Calculated properties

WRhPt (I4mm) | PBEsol | DOS within ~0.2 eV of E<sub>F</sub>: 0.730 states/eV per atom | mean magnitude of the group velocity on the Fermi surface: 5.146 10⁵ m/s
ZrPdTe<sub>4</sub> (P-3m1), neutral palladium vacancy, calculated in a cell of 24 atoms | r2SCAN+rVV10 | DOS within ~0.4 eV of E<sub>F</sub>: 0.526 states/eV per atom